1. LaPt3Al2 (P6/mmm): r²SCAN c-axis resistivity scaling figure of merit (ρ_0λ) 6.657 10⁻¹⁶ Ω m²